At the LDA+SOC level, a (110)-oriented film of intermetallic ScRu (t ≈ 9 Å, outermost Sc atoms replaced with Al) shows a density of states within about 0.2 eV of the Fermi level of 1.050 states/eV per atom.
According to GGA-PBE, TiNbSi4 (titanium niobium silicide) (space group #38) has a density of states within about 0.2 eV of the Fermi level of 0.409 states/eV per atom.
At the optB88-vdW level, the (110) surface of CsCl-type AlPt (15.3 Å thick) shows a density of states within about 0.2 eV of the Fermi level of 0.372 states/eV per atom.
According to r2SCAN+SOC, ordered W0.5Mo0.5GeSi (space group #38) has a density of states within about 0.2 eV of the Fermi level of 0.108 states/eV per atom.
According to GGA-PBE, PtPdSi2 (space group P21/m) has a density of states within about 0.2 eV of the Fermi level of 0.250 states/eV per atom.
At the r2SCAN+rVV10 level, a (100) film of RuO2 (about 9 Å thick) shows a density of states within about 0.2 eV of the Fermi level of 0.491 states/eV per atom.
At the GGA-PBE level, the (110) surface of intermetallic TaWMo2 (space group #225) (4.5 Å thick) shows a density of states within about 0.2 eV of the Fermi level of 0.886 states/eV per atom.
According to RPBE, Ni2SiGe (space group Pmc21) has a density of states within about 0.2 eV of the Fermi level of 0.274 states/eV per atom.
According to r²SCAN, the (010) surface of intermetallic NiCuAl (space group #8) (8.2 Å thick) has a density of states within about 0.2 eV of the Fermi level of 0.538 states/eV per atom.
At the LDA level, the (10-10) surface of ordered Zr0.5Ti0.5N (space group #166) (4.5 Å thick) shows a density of states within about 0.2 eV of the Fermi level of 0.498 states/eV per atom.
According to GGA-PBE, the (11-20) surface of intermetallic NiCdZnSn (space group #156) (8.4 Å thick) (remark: doubtful) has a density of states within about 0.2 eV of the Fermi level of 0.452 states/eV per atom.
According to r²SCAN, a (110)-oriented film of intermetallic CuAl (t ≈ 10 Å, outermost Al atoms replaced with Bi) has a density of states within about 0.2 eV of the Fermi level of 0.416 states/eV per atom.
According to LDA, TiAl (space group Pmmm) has a density of states within about 0.2 eV of the Fermi level of 0.968 states/eV per atom.
At the GGA-PBE level, intermetallic Fe3PtPd2 (space group #123) shows a density of states within about 0.2 eV of the Fermi level of 0.667 states/eV per atom, a spin polarisation near the Fermi level of -54.89 %, a shear modulus (Hill average) of 82.39 GPa, a Young's modulus (Hill average) of 214.2 GPa, an elastic constant C11 of 332.3 GPa and an elastic constant C12 of 68.13 GPa.
According to GGA-PBEsol, the (001) surface of cubic SiP2 (11.4 Å thick) has a density of states within about 0.2 eV of the Fermi level of 0.105 states/eV per atom.
At the RPBE+D3 level, the (11-20) surface of In2PSb (space group R-3m) (5.9 Å film) (remark: doubtful) shows a density of states within about 0.2 eV of the Fermi level of 0.656 states/eV per atom.
According to PBE+D3(BJ), a nanosheet of NbMoSe4 (niobium molybdenum selenide) (space group #51) (1 ML) has a density of states within about 0.2 eV of the Fermi level of 0.687 states/eV per atom.
According to LDA, a nanosheet of Ti2Te2P (space group #166) (3L) has a density of states within about 0.2 eV of the Fermi level of 0.485 states/eV per atom.
According to GGA-PBE, the (110) surface of intermetallic Ti2AuCu (space group #99) (6.8 Å thick) has a density of states within about 0.2 eV of the Fermi level of 1.028 states/eV per atom.
According to GGA-PBE, the (010) surface of Li2CrO3 (lithium chromium oxide) (space group #9) (12.7 Å thick) has a density of states within about 0.2 eV of the Fermi level of 0.357 states/eV per atom, a spin polarisation near the Fermi level of 100 % and a largest spin moment on one atom of 2.047 μB.
According to GGA-PBE, the (110) surface of intermetallic NiRhCuAl (space group #25) (4.3 Å thick) has a density of states within about 0.2 eV of the Fermi level of 0.998 states/eV per atom.
According to LDA, the (11-20) surface of gamma-MoC (space group P-6m2) (7.3 Å film) has a density of states within about 0.2 eV of the Fermi level of 0.440 states/eV per atom.
At the WC level, a (110) film of VB (about 8 Å thick, with Ta for the outermost V) shows a density of states within about 0.2 eV of the Fermi level of 0.608 states/eV per atom.
At the PW91 level, the (010) surface of CaAg (space group Cmcm) (11.4 Å film) (remark: doubtful) shows a density of states within about 0.2 eV of the Fermi level of 0.728 states/eV per atom.
According to r²SCAN, the (010) surface of PdNiSi2 (palladium nickel silicide) (space group #59) (6.6 Å thick) has a density of states within about 0.2 eV of the Fermi level of 0.291 states/eV per atom.
At the LDA level, the (10-10) surface of Ba2TiNbS6 (barium titanium niobium sulfide) (space group #164) (17.3 Å thick) shows a density of states within about 0.2 eV of the Fermi level of 0.109 states/eV per atom.
At the r²SCAN level, the (100) surface of TiGeSi (space group #43) (6.1 Å thick) shows a density of states within about 0.2 eV of the Fermi level of 0.648 states/eV per atom.
According to GGA-PBEsol, the (100) surface of SrAuSi3 (strontium gold silicide) (space group #107) (4.4 Å thick) has a density of states within about 0.2 eV of the Fermi level of 0.533 states/eV per atom.
At the GGA-PBEsol level, the (110) surface of intermetallic TaRu2Al (space group #123) (8.7 Å thick) shows a density of states within about 0.2 eV of the Fermi level of 0.583 states/eV per atom.
At the GGA-PBEsol level, anti-CdI2-type Ta2C shows a density of states within about 0.2 eV of the Fermi level of 0.235 states/eV per atom and a mean Fermi velocity of 4.005 10⁵ m/s.
At the GGA-PBE level, the (101) surface of intermetallic Sc2Co (space group #140) (8.4 Å thick) shows a density of states within about 0.2 eV of the Fermi level of 1.209 states/eV per atom.
At the PBEsol+D3(BJ) level, a nanosheet of In2Te3 (indium telluride) (space group #166) (3L) shows a density of states within about 0.2 eV of the Fermi level of 0.336 states/eV per atom.